First-principles data

Formula, Case, Theory, Remark, Spin-up minus spin-down s-electron count in the atomic PAW sphere [electrons], p-orbital spin population in the atom's PAW sphere [electrons]
underdense amorphous InGaZnO₄ of density 5.24 g/cm³, "O atom (neighbours Ga at 1.81 Å (which has 4 O), Ga at 1.89 Å (4 O), In at 2.19 Å (6 O); 2.63 Å from the defect) at an O vacancy (charge +1; the missing O was bonded to 2 Ga and 1 Zn; nearest metals Ga at 1.8 Å, Ga at 1.8 Å, Zn at 2.2 Å, Ga at 3.2 Å and In at 3.4 Å)", LAK on r²SCAN geometries, a learned potential made the glass; this form is never the stable one in HSE06, 0.006, 0.054